DFT results

Within DFT-HSE06, scheelite-type hafnium germanate ((110) biaxial strain, ε_∥ = +2.4%, ε_⊥ = 0) is found to have a calculated smallest direct gap of 5.885 eV and a median energy of the optical transitions of 11.02 eV.